Q: What does r²SCAN+rVV10//rev-vdW-DF2 give for the decomposition of SiHCl3* to SiCl3* + H* over silicon-terminated TaSi2(10-12) with preadsorbed tantalum (17.7 atoms/nm²) (lateral cell area: 1.53 nm²) (remark: the same calculation in rev-vdW-DF2 missed its lab check on clean surfaces' barriers; the layer has a lower arrangement that the search missed; the surface itself rearranges; the path may rise further; only an estimate, as no saddle converged)?
A: The transition-state energy relative to the gas-phase reactant is -0.84 eV.

Task: estimate the optB88-vdW//rev-vdW-DF2 result for HCOOH* dissociation to COOH* + H* on CO/Ir(111) with 7.8 CO species/nm² (lateral cell area: 1.03 nm²) (remark: the same calculation in rev-vdW-DF2 missed its lab check on clean surfaces' barriers; the layer rearranges into a higher form than its reference, and a lower one may exist; any barrier to entering the layer is left out; the saddle is mainly another motion than the bond's breaking).
Answer: transition-state energy relative to the gas-phase reactant 0.25 eV